Ni at the (10-13)[1-210] symmetric tilt grain boundary in hcp Ru (1.5 solute atoms per nm²) was studied in r2SCAN (remark: this method missed its lab check), where its impurity segregation energy at its preferred segregation site, relative to its preferred site in bulk ruthenium (negative if bound) equals -0.45 eV.